DFT results

| Crystal | Symmetry | lab value | Method | Length of lattice vector a [angstrom] | Mass per unit volume [g/cc] | Average distance from each atom to its closest neighbor [angstrom] |
|---|---|---|---|---|---|---|
| Bi2O3 | Fd-3m | Bi2O3 (α (bismite), P21/c): density 9.371 g/cm³ (298 K, X-ray density) | r²SCAN+D3(BJ) | 11.19 | 8.847 | 2.117 |